First-principles data

We ran r2SCAN with HSE06 band edges on an Oᵢ center in CdMg₂O₃ [P3̄m1] and found that its unpaired electron count at charge +1 is 1 and its unpaired electron count at charge 0 is 0.00. When F on O's site in SrO3 [Aea2] (site 8b at 0.12 0.14 0.62) is calculated with r2SCAN with HSE06 band edges (remark: further charges may be stable; Its formation energy is below zero at every Fermi level, so either the crystal takes up this defect in bulk, or a competing phase that would limit it isn't listed), the unpaired electron count at charge 0 is 1 and the unpaired electron count at charge -1 is 0.00. When a Li(Ca) center in Ga₂CaSe₄ [I422] is calculated with r2SCAN+rVV10 with HSE06 band edges (remark: further charges may be stable), the unpaired electron count at charge 0 is 1 and the unpaired electron count at charge -1 is 0.00. When N on Al's site in GaAlN2 [I-42d] is calculated with r2SCAN with HSE06 band edges, the unpaired electron count at charge +2 is 0.00, the unpaired electron count at charge +1 is 1, the unpaired electron count at charge 0 is 0.00, the unpaired electron count at charge -1 is 1 and the unpaired electron count at charge -2 is 0.00.